Simulation summary

When La3LuS4TeSe [P1, #1] is calculated with optB88-vdW (remark: doubtful: it includes the strain energy of another functional's geometry), the mixing energy relative to Lu4S4TeSe and La4S4TeSe in the C2/m structure is 19.26 meV/atom.